{"compound": "Sr2AsI", "space_group": "#166", "system": "under uniaxial strain of +1.5% in the [1-100] direction", "method": "CHGNet 0.3.0+D3(BJ) (machine-learned potential)", "remark": "without LO-TO splitting", "top zone-centre optical mode [1/cm]": 135}
{"compound": "Ca2HgO2Cl2", "space_group": "#12", "method": "MACE-MPA-0+D3(BJ) (machine-learned potential)", "remark": "without LO-TO splitting", "top zone-centre optical mode [1/cm]": 565}
{"compound": "CrFeCoSi", "space_group": "#216", "method": "PET-OMat-S (machine-learned potential)", "remark": "without LO-TO splitting", "top zone-centre optical mode [1/cm]": 335}
{"compound": "KAgPbF6", "space_group": "P312", "method": "SevenNet-0 (machine-learned potential)", "remark": "without LO-TO splitting", "top zone-centre optical mode [1/cm]": 409}
{"compound": "CdSnP2 chalcopyrite", "system": "sheared by +1.5% between the [110] and [001] axes", "method": "PBEsol", "remark": "without LO-TO splitting", "top zone-centre optical mode [1/cm]": 340}
{"compound": "LaTi2Ga2", "space_group": "#139", "method": "r2SCAN", "remark": "without LO-TO splitting", "top zone-centre optical mode [1/cm]": 225}
{"compound": "LaAlSb2S6", "space_group": "#160", "method": "PET-OMAD-S+D3(BJ) (machine-learned potential)", "remark": "without LO-TO splitting", "top zone-centre optical mode [1/cm]": 364}
{"compound": "Al2NP", "space_group": "P3m1", "system": "at 7.5 GPa", "method": "r2SCAN", "remark": "without LO-TO splitting", "top zone-centre optical mode [1/cm]": 703}